{"formula": "CaSnS2 (calcium tin sulfide)", "sg": "Fd-3m, no. 227", "xc": "LDA", "remark": "doubtful: it includes the strain energy of another functional's geometry", "total energy with respect to the P4/mmm-ordered phase [meV per atom]": 50.28}